DFT results

crystal & space group & system & theory & remark & result \\
\hline
aqueous In-P scission with HF as the etching species (In(OH)2(H2O)-PH2 cluster for InP) & - & 1 further explicit water, etchant at 1 mol/L, a path on which the metal first binds the new group & r2SCAN-D4/SMD//B3LYP-D4 & this method missed its lab check; includes the metal's uptake of water; the metal may hold too few waters & Gibbs energy of the product complex relative to the separated reactants (25 °C) 6.4 kJ/mol \\
borosilicate glass with four B for every 15 Si, containing one interstitial Ir atom & - & charge +2, mean over cells' lowest sites & r2SCAN meta-GGA & the glass is a bond-switching model & Bader charge of Ir 1.08 e; net spin moment 1 μB \\
(101) surface of α-cristobalite SiO2 with 4.9 Q³ silanols per nm² & - & reaction O-AlMe(OiPr)* + H2O2 → O-Al(OMe)(OiPr)* + H2O (oxidant's insertion; following O-H* + AlMe2(OiPr) → O-AlMe(OiPr)* + CH4; the grafted Al is bonded to one O and one OH of the surface), 1.63 nm² cell & r2SCAN+rVV10 & - & change in the cell's outward dipole (after the step, with any gaseous product gone, from the surface before the step) 0.01 e Å \\
CuAu-I ordered In0.5Ga0.5As & P-4m2, tetragonal & Ta_Ga, net spin 0 μB at charge +2 and 1 μB at charge +1 & DD-r2SCAN + one-dimensional multiphonon theory with HSE06 coupling & other routes probably dominate; such values missed their lab check badly, and real capture can be far faster & direct multiphonon capture cross-section at 300 K (electron capture at charge +2) 1.3e-18 cm²; direct multiphonon capture cross-section at 300 K (hole capture at charge +1) 9.6e-20 cm² \\
bare Rh(111) & - & C atom (in C5H7O2; bonded to H and 2 C, and to Rh of the surface) of the adsorbed product of the step Cu(acac)2 → Cu(acac)* + acac*, coverage 1.01 per nm² & r2SCAN+rVV10 & the product may have lower forms & bond length C-H 1.09 Å; shortest bond length C-C 1.43 Å; longest bond length C-C 1.49 Å; bond length C-Rh (to the surface) 2.15 Å; height above the adsorbate-free surface's top heavy atom 2.1 Å \\
Si & - & Zn_Si-F_i complex, net spin 2 μB at charge +1 and 1 μB at charge 0 & HSE06 + one-dimensional multiphonon theory & the spin is unsure; such values missed their lab check badly, and real capture can be far faster & direct multiphonon capture cross-section at 300 K (hole capture at charge 0) 1.4e-14 cm²; direct multiphonon capture cross-section at 150 K (hole capture at charge 0) 1.4e-14 cm²; direct multiphonon capture cross-section at 450 K (hole capture at charge 0) 1.2e-14 cm²; direct multiphonon capture coefficient at 300 K (hole capture at charge 0) 2.2e-07 cm³/s; activation energy of the capture cross-section near 300 K (hole capture at charge 0) -0.01 eV \\
inward diffusion of O at the stepped Ir(211) surface & - & the most weakly bound atom of an adsorbed layer of 15.1 O atoms/nm² (11 per cell), with the others left on the surface, from its most stable site up to 2.15 Å deep to that 2.15 to 4.3 Å deep & RPBE on rescaled rev-vdW-DF2 geometries & not checked against measurements & overall barrier (without zero-point energy) 3.68 eV \\
4H-SiC & - & As_Si-V_Si complex, on the quasi-cubic site of Si and the quasi-cubic site of Si, net spin 2 μB at charge -1 and 1 μB at charge -2 & DD-r2SCAN + one-dimensional multiphonon theory with HSE06 coupling & the spin is unsure; from an extrapolated curve; such values missed their lab check badly, and real capture can be far faster & direct multiphonon capture cross-section at 300 K (electron capture at charge -1) 4.8e-21 cm² \\
rutile TiO2 & P42/mnm & Pd on Ti's site, net spin 1 μB at charge +1 and 0 μB at charge 0 & DD-r2SCAN & the same atoms are lower as another defect; depends on the cell's size; from an extrapolated curve; such barriers missed their lab check, and real ones can be far lower & Marcus capture barrier (electron capture at charge +1) 1.09 eV \\
an extra Bi atom in amorphous TaB2 & - & relaxed from the largest voids, mean over sites & r2SCAN meta-GGA & not checked against measurements; a learned potential made the glass & solution energy (against bulk Bi) 5.20 eV \\
rutile MgF2 & - & Be_Mg & HSE06 hybrid DFT & the host's gap may be too narrow & transition level above valence band (+1/0) 0.15 eV; transition level below conduction band (+1/0) 9.31 eV \\
a shorted capacitor of tetragonal (P4mm) PbZr0.5Ti0.5O3 (001) between Ru(0001) electrodes & - & 11 cation planes thick, ending in (Zr,Ti)O2, ordered alloy, hcp Ru strained to fit the film, abrupt single-domain model, at the interface that the polarization points toward & r2SCAN+rVV10 & not checked against measurements & distance from the film's outermost cations to the electrode's first plane 2.36 Å; buckling of the electrode's first plane 0.29 Å; Bader charge of the nearer half of the electrode -1.15 e/nm²; mean Bader charge of the film's outermost O -1.26 e; greatest height of the film's O beyond its outermost cations 0.07 Å \\
m-HfO2 & - & N_O-Li_i complex, charge -1, spin 1/2, on the O site with 4 Hf at a mean 2.20 Å, about C1 symmetry, nucleus: Hf with 7 O at 2.05 to 2.24 Å, 3.41 Å from the atom with the most spin & DD-PBE0 on HSE06 geometries & this charge is never the stable one & net spin on the atom (in its Voronoi cell) 0.024 electrons \\
In-Ga-O in the amorphous phase (In:Ga at. ratio 2:1) & - & Ga atom (bonded to 5 O; 2.78 Å from the defect) at interstitial H (charge -1; as a hydroxyl; nearest metals In at 2.6 Å, In at 2.6 Å, In at 2.6 Å, Ga at 2.8 Å and In at 2.9 Å) & HSE06 on r2SCAN geometries & such values missed their lab check; a learned potential made the glass; it may ionize in a larger cell; metals trap two of the electrons, and in HSE06 such forms are almost never as stable as charge +1 & quadrupole coupling C_Q of ⁷¹Ga -6.8 MHz \\
H interstitial near the nitrided SiO2/4H-SiC interface on the polar (0001) and (000-1) faces & - & 0.2 Å into the amorphous SiO2 from interface 2, the C face, (000-1), of 4H-SiC against nitrided SiO2, bonded to 1 N at charge +1, bonded to 1 C at charge -1 & HISS & one site in one model; shallow levels aren't counted; includes a wider rearrangement of the stack; its rebonding leaves an atom further out short of a bond & stable charge with the Fermi level at the VBM of 4H-SiC 1 e; stable charge with the Fermi level at the CBM of 4H-SiC -1 e \\
clean (100)-oriented TiN surface & - & C atom (bonded to 2 H and 2 C) of intact adsorbed Si(nPr)(OMe)3, coverage 0.56 per nm² & PBEsol ΔSCF on r2SCAN+rVV10 geometries & its lab check passed, but had no case like this; the hole is probably overscreened in this small cell & core-level C 1s binding energy (from the Fermi level, calibrated to one measured line) 285.98 eV \\